DFT results

At the PBEsol level, AuSb3O6 in P2/m (remark: doubtful: the gap is so narrow that the bands may be inverted) shows an electron band mass of 0.93 mₑ.
According to r²SCAN+D3(BJ), W3MoS8 in Imm2 (-3% biaxial strain in the (010) plane, other dimensions held) (remark: doubtful) has an electron band mass of 0.48 mₑ.
At the r2SCAN level, tetragonal Li2CN2 in I4/mmm, no. 139 (+0.5% biaxial strain in the (001) plane) shows an electron band mass of 0.74 mₑ.
According to PBEsol, orthorhombic Ba4AgYO6 in Cmcm, no. 63 (at 20 GPa) has an electron band mass of 0.60 mₑ.
According to r2SCAN, orthorhombic Cs2K4I5Br in Amm2, no. 38 (+3.6% shear strain between [001] and [010]) has an electron band mass of 0.37 mₑ.
At the LDA level, C4H4Cl2HgN2O in P21/c (at 4.5 GPa) shows an electron band mass of 1.49 mₑ.
At the PBEsol level, tetragonal LiZn2SbSe4 in I-42m, no. 121 shows an electron band mass of 0.74 mₑ.
At the HSE06 level, tetragonal MgLi2SiS4 in I-42m, no. 121 shows an electron band mass of 0.51 mₑ.
According to AM05, trigonal Sr2BO3Br in P321, no. 150 has an electron band mass of 0.52 mₑ.
At the rVV10 level, C6H11F6N2P in P21/c shows an electron band mass of 3.83 mₑ.
At the PBEsol level, zinc-blende SiGe (+2% uniaxial strain along [001], other dimensions held) shows an electron band mass of 0.27 mₑ.
According to HSE06+D3(BJ), C10H11NTe in P-1 (at 2 GPa) has an electron band mass of 1.57 mₑ.
At the HSE06 level, orthorhombic SrCdH4F8 in F222, no. 22 shows an electron band mass of 0.63 mₑ.
According to r2SCAN, monoclinic Rb2SrCaAsP in Pm, no. 6 (+1.5% uniaxial strain along [100]) has an electron band mass of 0.27 mₑ.
At the HSE06 level, trigonal MgCdZn4Se6 in P3m1, no. 156 (-2.25% uniaxial strain along [1-100], other dimensions held) shows an electron band mass of 0.14 mₑ.
According to r²SCAN+D3(BJ), Na2PdCl6 in R-3 has an electron band mass of 1.79 mₑ.
According to SCAN, C32H22Br2O2 in P-1 has an electron band mass of 3.07 mₑ.
At the PBEsol level, tetragonal Rb3NbO4 in I-42m, no. 121 shows an electron band mass of 0.57 mₑ.
At the r2SCAN level, cubic Fr2TeCl6 in Fm-3m, no. 225 (+2.4% biaxial strain in the (110) plane) (remark: doubtful) shows an electron band mass of 0.76 mₑ.
At the PBEsol level, rhombohedral SrB2PbO6 in R-3, no. 148 shows an electron band mass of 0.81 mₑ.
At the EV93 level, monoclinic BaSrAl2F10 in C2, no. 5 shows an electron band mass of 0.57 mₑ.
According to vdW-DF, AsSBr in P-1 (remark: doubtful: the cells may differ in a second way, such as a distortion that only some of them made, so their differences needn't come from the stated change) has an electron band mass of 0.36 mₑ.
At the LDA level, GaSCl in Amm2 (+1.5% biaxial strain in the (001) plane) shows an electron band mass of 0.35 mₑ.
At the PBEsol level, As3N5 in C2/c (at 5 GPa) shows an electron band mass of 0.35 mₑ.
At the rVV10 level, orthorhombic C6H11AuCl2S3 in P212121, no. 19 (+2% uniaxial strain along [001], other dimensions held) shows an electron band mass of 1.84 mₑ.
At the GLLB-SC level, monoclinic Ga2AlP3 in Cm, no. 8 (at 1 GPa) (remark: doubtful) shows an electron band mass of 0.30 mₑ.
According to r2SCAN, SrPbSn2O6 in I-42m has an electron band mass of 0.39 mₑ.
At the r2SCAN level, triclinic NaSeO4 in P-1, no. 2 shows an electron band mass of 1.04 mₑ.
According to vdW-DF-C09, trigonal LaLuO3 in P3m1, no. 156 (+1.6% biaxial strain in the (11-20) plane) (remark: doubtful) has an electron band mass of 1.50 mₑ.
According to PBEsol, scheelite-type LaAsO4 (on the lattice of LaSbO4) has an electron band mass of 0.55 mₑ.
At the N12 level, hexagonal AuRhO2 in P63/mmc, no. 194 shows an electron band mass of 0.55 mₑ.
According to PBEsol, orthorhombic MgLaYO4 in Aem2, no. 39 has an electron band mass of 1.12 mₑ.